DFT results

RPBE//rev-vdW-DF2 run on reaction NiCp2(g) + 10 NH3(g) → Ni(s) + 10 HCN(g) + 15 H2(g) (remark: this method missed its lab check, putting depositions too far uphill) finished: electronic energy of reaction = 18.06 eV, ΔG at 200 °C with each gas at 1 bar = 5.66 eV, ΔG at 300 °C with each gas at 1 bar = 3.79 eV, ΔG at 400 °C with each gas at 1 bar = 1.89 eV
optB88-vdW//rev-vdW-DF2 run on reaction of WBr5(g) with 5/8 Si2H6(g) to give W(s), 5/4 SiBr4(g) and 15/8 H2(g) (remark: this method missed its lab check, putting depositions too far uphill) finished: electronic energy of reaction = -2.64 eV, ΔG at 200 °C with each gas at 1 bar = -3.33 eV, ΔG at 300 °C with each gas at 1 bar = -3.46 eV, ΔG at 400 °C with each gas at 1 bar = -3.59 eV